DFT results

With r2SCAN+rVV10, we obtain for a shorted capacitor of polar (Pca21) Hf0.5Zr0.5O2 (001) between Mo(110) electrodes (8 cation planes thick, ordered alloy, bcc Mo strained to fit the film, abrupt single-domain model, polarization counted from cubic fluorite, with Ta in place of the metal of the electrode's first plane at its top interface, polarized toward the top interface, at the interface that the polarization points away from) (remark: not checked against measurements) an areal density of contacts from the film's O to the electrode's Mo of 18.9 per nm², a shortest length of contacts from the film's O to the electrode's Mo of 2.07 Å, a mean length of contacts from the film's O to the electrode's Mo of 2.18 Å, an areal density of contacts from the film's Zr to the electrode's Mo of 13.9 per nm², a shortest length of contacts from the film's Zr to the electrode's Mo of 2.93 Å and a mean length of contacts from the film's Zr to the electrode's Mo of 3.39 Å.